According to B3LYP-D4/C-PCM with 12 explicit outer waters, aqueous [Cd(OH)2(H2O)4] (octahedral, singlet) has an average Cd–OH bond length of 2.217 Å, a ⟨r(Cd–OH2)⟩ of 2.447 Å, a mean count of donated hydrogen bonds to outer-sphere water of 9 and a mean count of accepted hydrogen bonds from outer-sphere water of 5.5.